{"formula": "4H-SiC", "sg": "P6_3mc", "case": "substitutional Ta on the Si site (Ta_Si), 4H polytype, quasi-cubic (k) Si site, charge +1, no free-carrier scattering, 1e20 defects/cm³, averaged over directions", "xc": "HSE06 (partly with r²SCAN force constants) + T-matrix and Boltzmann transport", "remark": "the same calculation in r2SCAN missed its lab check on dopants that give free carriers; the defect's scattering is probably a little low; from a small supercell, whose images affect the defect strongly", "phonon thermal conductivity degradation (T = 300 K) [%]": 71, "300 K thermal resistivity rise due to defects [m K/kW]": 5.1}